Q: What does DFT (PBEsol) give for tetragonal BaSrIrO$_{4}$ in I4mm?
A: The formation enthalpy is -2.0 eV/atom.

Task: estimate the AM05 result for orthorhombic CdSnSbCl in Amm2.
Answer: formation enthalpy -0.3 eV/atom

Q: What does DFT (PBEsol) give for hexagonal HfNbAlC in P$\bar{6}$m2?
A: The formation enthalpy is -0.7 eV/atom.

Task: estimate the rev-vdW-DF2 result for TiMoSe4 in P-6m2.
Answer: formation enthalpy -0.8 eV/atom

Task: estimate the r2SCAN meta-GGA result for Pb2ZrTiO6 in R3m (remark: doubtful: it includes the strain energy of another functional's geometry).
Answer: formation enthalpy -2.7 eV/atom

Task: estimate the revPBE+D3 result for rhombohedral Mg$_{2}$SnGeO$_{6}$ in R3 (remark: doubtful: it includes the strain energy of another functional's geometry).
Answer: formation enthalpy -2.1 eV/atom

Task: estimate the PET-OMat-S (machine-learned potential) result for Ti3Ni4 in R-3.
Answer: formation enthalpy -0.4 eV/atom

Q: What does MACE-MPA-0 (machine-learned potential) give for La4Si3O12 in R-3?
A: The formation enthalpy is -3.2 eV/atom.

Task: estimate the DFT (PBEsol) result for monoclinic HfGe$_{3}$O$_{8}$ in Cm.
Answer: formation enthalpy -2.0 eV/atom

Task: estimate the vdW-DF-C09 result for orthorhombic MnNiH$_{4}$ in Cmmm (remark: doubtful: it includes the strain energy of another functional's geometry).
Answer: formation enthalpy 0.0 eV/atom

Q: What does PET-OMat-S (machine-learned potential) give for trigonal Hf$_{3}$W$_{3}$Al$_{2}$C$_{4}$ in P3m1?
A: The formation enthalpy is -0.5 eV/atom.

Q: What does DFT-LDA give for Sr2GaNbO6 in P4/mmm?
A: The formation enthalpy is -3.1 eV/atom.

Task: estimate the DFT (PBE) result for rhombohedral InBSbAs in R3m.
Answer: formation enthalpy 0.1 eV/atom

Q: What does revPBE give for monoclinic BaCaCd$_{4}$Sb$_{4}$ in P2/m (remark: doubtful: it includes the strain energy of another functional's geometry)?
A: The formation enthalpy is -0.5 eV/atom.

Task: estimate the PW91 result for cubic Mo$_{4}$AlSe$_{8}$ in F$\bar{4}$3m (remark: doubtful: it includes the strain energy of another functional's geometry).
Answer: formation enthalpy -0.6 eV/atom

Q: What does DFT (PBEsol) give for tetragonal HfVS$_{4}$ in P$\bar{4}$m2?
A: The formation enthalpy is -0.9 eV/atom.

Q: What does DFT (PBE) give for Mo4S2SeTe5 in Pm (remark: doubtful: it includes the strain energy of another functional's geometry)?
A: The formation enthalpy is -0.4 eV/atom.

Q: What does PET-OMat-S (machine-learned potential) give for Mg2CaSn2S5 in I4/mmm?
A: The formation enthalpy is -1.1 eV/atom.

Task: estimate the r2SCAN+rVV10 result for IrPd2NiGe4 in Pm (remark: doubtful: it includes the strain energy of another functional's geometry).
Answer: formation enthalpy -0.4 eV/atom

Q: What does r2SCAN meta-GGA give for monoclinic Hf$_{3}$CN$_{2}$ in C2/m?
A: The formation enthalpy is -1.8 eV/atom.

Q: What does PET-OMat-S (machine-learned potential) give for hexagonal Cu$_{11}$Ni in P$\bar{6}$m2?
A: The formation enthalpy is 0.0 eV/atom.

Task: estimate the PW91 result for hexagonal K3Bi in P63/mmc.
Answer: formation enthalpy -0.5 eV/atom
In the lab, K3Bi (P63/mmc) shows a formation enthalpy of -226.4 kJ/mol.

Q: What does PET-OMat-S (machine-learned potential) give for tetragonal FePd$_{3}$Ni$_{3}$Al in P$\bar{4}$m2?
A: The formation enthalpy is -0.3 eV/atom.

Task: estimate the rev-vdW-DF2 result for tetragonal SnPbS$_{2}$ in P4mm.
Answer: formation enthalpy -0.5 eV/atom